Simulation summary

## rock-salt TiN (Fm-3m), (001) surface, 8.4 Å film
PET-MAD-S 1.6 (machine-learned potential) results
specific surface energy: 1.30 J m⁻²